formula  experiment  theory  volumetric mass density [g/cm³]  E_compound − E_competing phases [meV/atom]  crystal binding energy relative to isolated atoms [eV per atom]
dry ice (CO2)  density 1595.2 kg/m³ (solid, 173.15 K, solid at equilibrium with its vapour)  r2SCAN+rVV10  1.81  -215  5.83